Computed values

When Cd6S2SeTe3 (space group P3m1) is calculated with PBEsol, the heat of formation is -0.46 eV per atom.